Simulation summary

compound  symmetry  theory  result
tetragonal BiPd6Sc  P4/mmm, No. 123  r2SCAN  plasma frequency 3.31 eV; rms band velocity at the Fermi level 5.51 ×10⁵ m/s; resistivity–mean free path product (ρλ) 27.4 ×10⁻¹⁶ Ω m²; plasma frequency along the direction where it is lowest 3.30 eV; highest plasma frequency ω_p in any direction 3.34 eV; resistivity × MFP along the best axis 25.6 ×10⁻¹⁶ Ω m²
trigonal RuK3Cl2F6  P-3m1, No. 164  r2SCAN  NN Ru–F separation 1.87 Å; NN K–F separation 2.95 Å; NN K–Cl separation 3.10 Å